Computed values

At the r2SCAN meta-GGA level, Ti3CuO in Cmcm shows a unscreened plasma energy of free electrons of 2.86 eV, a least unscreened plasma energy over polarisations of 1.76 eV, a lowest plasmon of 15.25 eV, a plasmonic quality −ε1/ε2 at 633 nm of 0.08, a sunlight absorbed by an opaque piece of 43 % and a daylight through a 10 nm film of 24 %.
According to r2SCAN meta-GGA, Fe2Ga in P-62m has a unscreened plasma energy of free electrons of 5.64 eV, a least unscreened plasma energy over polarisations of 5.19 eV, a lowest plasmon of 16.17 eV, a plasmonic quality −ε1/ε2 at 633 nm of 0.17, a sunlight absorbed by an opaque piece of 37 % and a daylight through a 10 nm film of 25 %.
At the r2SCAN meta-GGA level, Ca3InGa3 in C2/m shows a unscreened plasma energy of free electrons of 2.94 eV, a least unscreened plasma energy over polarisations of 2.53 eV, a lowest plasmon of 12.15 eV, a plasmonic quality −ε1/ε2 at 633 nm of 0.03, a sunlight absorbed by an opaque piece of 45 % and a daylight through a 10 nm film of 25 %.
According to r2SCAN meta-GGA, La2YCu9 in R-3m has a unscreened plasma energy of free electrons of 3.13 eV, a least unscreened plasma energy over polarisations of 2.44 eV, a lowest plasmon of 12.09 eV, a plasmonic quality −ε1/ε2 at 633 nm of 0.62, a sunlight absorbed by an opaque piece of 33 % and a daylight through a 10 nm film of 27 %.